KCN (space group Cc), (010) surface, 10.9 Å film
functional: PET-OMAD-S (machine-learned potential)
remark: doubtful: the cell isn't fully relaxed
γ_surf: 0.17 J m-2

Nb6CP2 (110) (space group C2/m, No. 12), 9.5 Å slab
functional: r2SCAN meta-GGA
mean nearest-neighbor separation: 2.302 Å
film thickness measured between the outermost atomic centers: 8.463 Å
closest atom–atom distance: 2.052 Å

Zr8Ga4CN3 (space group P-3m1, No. 164), point defect V_Zr (q = 0) (site 1 of 4), 48-atom simulation cell
functional: r2SCAN meta-GGA
average outward breathing displacement of the defect's nearest neighbours: 0.189 Å
maximum atomic displacement in the host lattice: 0.602 Å

NbPt3 (space group I4/mmm)
functional: HSE06 hybrid DFT
ΔEf: -0.81 eV atom⁻¹